Computed values

At the r²SCAN+rVV10 level, the etch step CHF3(g) → CF2 (near the surface, with no covalent bond to it) + F (on 1 Hf) + H (on 1 O) (CHF3 breaking its C-F bond) on bare a-HfO2 (lateral cell area of 1.19 nm²) (remark: one patch of a glass that a learned potential made; other bonds change too) shows a zero-point correction to the activation barrier from the adsorbed state of -0.19 eV and a ZPE(TS) − ZPE(separated reactants) of -0.17 eV.

According to r2SCAN, an O atom (bonded to 4 In; 2.93 Å from the defect) at interstitial H (charge -1; as a hydroxyl; nearest metals In at 2.3 Å, In at 2.6 Å, In at 2.7 Å, In at 2.9 Å and In at 3.0 Å) in amorphous In2O3 (a-In2O3) (remark: not checked against measurements; a learned potential made the glass; metals trap two of the electrons, and in HSE06 such forms are almost never as stable as charge +1; includes a lasting rearrangement of the glass; without the cell's charged background, about 0.2 eV higher per unit of positive charge; with the core hole its sign may differ) has an initial-state ΔBE(O 1s) vs. the O mean in the defect-free film of 0.43 eV and an initial-state O 1s core-level binding energy shift relative to the same atom in the defect-free structure of -0.02 eV.

According to RPBE//rev-vdW-DF2, the reaction CO* → C* + O* on Co/Si-terminated CoSi(100) precovered with 3.4 CO per nm² (1.17 nm² cell) (remark: the surface itself rearranges) has an Ea,rev (from separately adsorbed products) of 1.09 eV.

At the r2SCAN level, a Ga atom (neighbours O at 1.86, 1.88, 1.88 and 1.92 Å; nearest metal Zn at 2.80 Å; 4.9 Å from the defect) at an O vacancy holding one H (charge 0; as H on metal; the missing O was bonded to 3 Ga; nearest metals Ga at 1.7 Å, Ga at 1.9 Å, Ga at 2.3 Å, Zn at 3.4 Å and Zn at 3.7 Å) in amorphous gallium-zinc oxide (1:2 Ga:Zn) (remark: not checked against measurements; a learned potential made the glass; it may ionize in a larger cell; this method's Ga and In couplings were 30 to 70% too small in two measured radicals; the isotropic part lacks core polarization; this form is never the stable one in HSE06) shows an isotropic component of the ⁶⁹Ga hyperfine coupling tensor of 193 MHz, a principal ⁶⁹Ga hyperfine coupling constant of smallest magnitude of 189 MHz, a ⁶⁹Ga hyperfine coupling Ayy (intermediate-magnitude principal value) of 190 MHz and a principal ⁶⁹Ga hyperfine coupling constant of largest magnitude of 201 MHz.

According to HSE06, the Ga_As centre near the interface of Al2O3-capped In0.5Ga0.5As(110) (depth 5.1 Å into In0.5Ga0.5As from interface 1 (top In0.5Ga0.5As(110)/Al2O3 interface), bonded to 2 Ga and 2 In) (remark: one site in one model) has a total spin magnetisation in charge state -1 of 1 μB, a distance from the Ga atom to its nearest bonded neighbour, Ga, charge state -1 of 2.400 Å, a net atomic charge on the Ga atom from IAO population analysis, charge state -1 of -0.33 e and a highest Hirshfeld atomic spin density, on Ga, q = -1 of 0.23 μB.

According to TASK, an interface-adjacent H interstitial in the HfO2/GaN(0001) heterostructure (1.2 Å into the GaN from interface 1, the Ga face, (0001), of GaN against HfO2, bonded to 1 N at charge +1, bonded to 1 Ga + 1 Hf at charge -1) (remark: one site in one model; its depth differs with its charge; the same calculation in HSE06 missed its lab check) has an Et − Ev (+1/-1), GaN of 1.53 eV.

At the r²SCAN-D4//ωB97X-D3(BJ) level, the gas-phase ion-pair formation e⁻ + Se(tBu)2 → Se(tBu)⁻ + tBu⁺ + e⁻ (remark: not checked against measurements) shows a thermochemical onset at 0 K of 7.02 eV.

According to PBEsol on r²SCAN geometries, In_Ta substitutional defect in amorphous Ta4N (averaged over the different sites) (remark: not checked against measurements; a learned potential made the glass) has a substitutional defect formation energy (bulk In and bulk Ta reservoirs) of 1.60 eV.

At the LAK on r²SCAN geometries level, an O atom (bonded to 1 Ga and 3 Zn; 2.91 Å from the defect) at an O vacancy (charge +2; the missing O was bonded to 1 Ga and 3 Zn; nearest metals Ga at 2.0 Å, Zn at 2.1 Å, Zn at 2.7 Å, Zn at 2.8 Å and Ga at 3.4 Å) in amorphous In-Ga-Zn oxide (In:Ga:Zn = 1:3:6) (remark: such values missed their lab check; a learned potential made the glass) shows a ¹⁷O quadrupolar coupling constant C_Q of -2.40 MHz.

At the r2SCAN level, a hydrogen–zirconium defect pair (H(i)–Zr(Y)) in cubic Y2O3 in No. 206 (charge 0, C1 symmetry, local vibrational mode: the highest of 3) shows a deuterium isotopic shift Δν in the harmonic approximation (D substituted for the defect H) of -331.4 cm⁻¹ and a H/D wavenumber ratio in the harmonic approximation on deuteration of the defect of 1.396.

At the RPBE on rescaled r²SCAN geometries level, a freestanding 1.01 nm thick membrane with (110) surface orientation, made of AlNb3 in No. 223 (11 atomic planes, both surfaces ending in Nb 0.92 Å above the adjacent Al plane as cut) (remark: functionals differ widely on its moments) shows a DOS at EF of 1.57 states/(eV atom).

According to LAK on r²SCAN geometries, a Ga atom (bonded to 5 O; 3.53 Å from the defect) at interstitial H (charge +1; as a hydroxyl; nearest metals Ga at 2.5 Å, Ga at 2.5 Å, Ga at 2.7 Å, Ga at 2.9 Å and Ga at 3.1 Å) in amorphous Ga2O3 (a-Ga2O3) (remark: such values missed their lab check; a learned potential made the glass) has a ⁷¹Ga quadrupolar coupling constant C_Q of 26.5 MHz.

At the PBEsol on HSE06 geometries level, a calcium dopant on an aluminum site (Ca(Al)) in alpha-Al2O3 (+2 charge state, S = 3/2, symmetry close to C3) (remark: the ground state is unsure) shows a total spin population on the Al atoms of -0.01 electrons, a total spin population on the Ca atoms of 0.04 electrons and a total spin population on the O atoms of 2.97 electrons.

At the r²SCAN+rVV10 level, In5 cluster on Ir(111) (most stable three-dimensional or standing geometry) shows a min. d(In–In), intracluster of 3.16 Å, a shortest adsorbate–Ir(surface) distance of 2.66 Å, a cluster charge by Bader (QTAIM) partitioning of 1.85 e, a ms of the cluster (Hirshfeld, net) of 0.0 μB and an adhesion energy of the cluster to the support, without cluster relaxation energy (positive = attractive) of 10.91 eV.

According to r2SCAN, an O atom (bonded to 3 Ga; 2.76 Å from the defect) at an O vacancy (charge +2; the missing O was bonded to 2 Ga and 1 Zn; nearest metals Ga at 2.0 Å, Zn at 2.2 Å, Ga at 2.2 Å, Ga at 2.9 Å and Ga at 2.9 Å) in amorphous oxide with a metal composition of In:Ga:Zn = 1:3:2 (remark: not checked against measurements; a learned potential made the glass; without the cell's charged background, about 0.2 eV higher per unit of positive charge; with the core hole its sign may differ) has an initial-state ΔBE(O 1s) vs. the O mean in the defect-free film of 0.60 eV and an initial-state O 1s core-level binding energy shift relative to the same atom in the defect-free structure of 0.43 eV.

At the r²SCAN+rVV10 level, one P atom on free-standing monolayer 1H-WS2 with two S vacancies, one in each face and as close as they can be (remark: bonds of the sheet break open; only between two bound sites, not for getting free; leaving the opening costs more) shows a ZPE correction to the penetration barrier, from the adsorbed state of -0.01 eV.